| formula | space group | system | functional | remark | substitution energy E$_{sub}$ [eV] |
|---|---|---|---|---|---|
| Mg$_{6}$IrZn | I4/mmm, no. 139 | tin substituting for zinc (SnZn), 1 out of 9 | rMS-RPBEl | doubtful: it includes the strain energy of another functional's geometry | 0.49 |